Calculated properties

When ZrOSe in P4/nmm, tetragonal (cell parameters taken from ZrOS) is calculated with GLLB-SC, the calculated energy band gap is 0.91 eV.
As measured, LaPt (Cmcm) has a band gap of 0 eV (a metal, no gap). When LaPt in P63/mmc is calculated with HSEsol, the calculated energy band gap is 0.00 eV.